r²SCAN run on tetragonal Pb3Tc4O12 in #123 finished: atomic volume = 13 A^3/atom
r2SCANh run on monoclinic BeClF in #14 finished: computed E_gap = 8.0 eV
LDA against the same mixture run on YPd2Bi in Fm-3m, compare: mixture finished: LDA energy relative to the mixture of competing phases = 96 meV atom⁻¹
derived from the filling of voids (a learned potential's choice of filling) run on MnO2 in R-3m, element: Li finished: Li insertion capacity = 285 mAh/g